DFT results

crystal & symmetry & system & method & remark & common logarithm of the permeability coefficient in atoms per metre per second at 100 °C & common logarithm of the permeability coefficient in atoms per metre per second at 400 °C & common logarithm of the permeability coefficient in atoms per metre per second at 800 °C \\
\hline
orthorhombic IrSi & Pnma, #62 & I_{i} diffusion, parallel to [001], the direction of highest diffusivity, in I2 gas at 1 bar, treated as a dilute solid solution with no compound phases, at equilibrium I replaces one Si and pushes it off its site & PBEsol + harmonic transition-state theory on rescaled r2SCAN geometries and vibrations & not checked against measurements; the lowest interstitial has a host atom off its site, which may take a high barrier to reach; the small cell strains the interstitial, raising its energy; the small cell strains the saddle, raising its energy; one saddle of the network is mostly a move of host atoms, with an assumed prefactor; a lower path may have been missed; reaching this path from the most stable site may cost more & -94.5 & -44.8 & -21.7 \\
hexagonal Re & P6_3/mmc, #194 & O_{i} diffusion, parallel to [001], where diffusion is fastest, H2O and H2 partial pressures of 1 bar each, dilute-solution approximation, ignoring compound formation & r2SCAN + harmonic transition-state theory & this method missed its lab check on diffusivities; reaching this path from the most stable site may cost more & -28.2 & -6.6 & 3.5 \\